r2SCAN run on BaBiO2I in Cmcm, orthorhombic finished: static dielectric constant = 11.9
r2SCAN and HSE06 run on CuTi2O2(PO4)2 in P21/c finished: static dielectric constant = 11.0
r2SCAN run on Sr2Cu2ZnO2S2 in I4/mmm, tetragonal finished: static dielectric constant = 18.7
r2SCAN+U and HSE06 run on Sr3TiV2O9 in C2, monoclinic finished: static dielectric constant = 80.3
r2SCAN and r2SCAN+rVV10 run on CuHg2AlTe4 in Pmn21, orthorhombic finished: static dielectric constant = 15.4
r2SCAN and HSE06 run on cobalt iodate in P21, monoclinic finished: static dielectric constant = 7.5
r2SCAN run on InGa3O6 in P-1, triclinic finished: static dielectric constant = 10.7
PBEsol+U run on tetragonal Ba2YCu3O6 finished: static dielectric constant = 17.7 [experimental value: static permittivity 20 (approximate value)]
r2SCAN and HSE06 run on PdGaF6 in P-1, triclinic finished: static dielectric constant = 6.2
r2SCAN run on α-Sm2S3 in Pnma finished: static dielectric constant = 18.5 [experimental value: Sm2S3 (phase not stated): static permittivity 18 (at 1 kHz)]
r2SCAN run on Ca3C3Se in P-6m2 finished: static dielectric constant = 15.6
r2SCAN+rVV10 and HSE06 run on CH5MnO4P in Pnma finished: static dielectric constant = 5.1
r2SCAN+U+rVV10 and HSE06 run on RbCrCl3 in C2/c, monoclinic finished: static dielectric constant = 6.7
r2SCAN run on SrBiCuS3 in P21/m, monoclinic finished: static dielectric constant = 30.1
r2SCAN and HSE06 run on Sm2Tc2O7 in Fd-3m, cubic finished: static dielectric constant = 20.4
r2SCAN and r2SCAN+rVV10 run on BaY2Se4 in Cmcm, orthorhombic finished: static dielectric constant = 16.0